Compound; Space group; System; Method; Median mean free path (MFP) of heat-conducting phonons [nm]; Median group velocity vg of the heat carriers [km/s]; τ_median of heat-conducting phonons [ps]
Ca3SiO; Pnma; at 600 K; r2SCAN meta-GGA; 2.0; 2.8; 0.74
Sr2Mg2P3; C2/m, no. 12; temp. 300 K; r2SCAN meta-GGA; 42; 3.1; 11
In4SnSe8; R3m; at 300 K; r²SCAN+rVV10; 60; 2.0; 26
NdCrO3; Pnma; at 600 K; r²SCAN+U; 44; 3.4; 11